Q: What does PET-OMat-S (machine-learned potential) give for Co3PdZr2Si4 in C222?
A: The shear modulus (Hill average) is 82.03 GPa, the Young's modulus (Hill average) is 211.8 GPa, the highest zone-centre vibration of the computed cell is 482.7 cm⁻¹, the energy of mixing from Co2ZrSi2 and Pd2ZrSi2 in the I4/mmm structure is 29.22 meV/atom, the Poisson's ratio (Hill average) is 0.291 and the longitudinal speed of sound in a polycrystal is 6.407 km/s.

Task: estimate the HSE12s result for Sr2IrCd2 in C2/m.
Answer: theoretical band gap 0.00 eV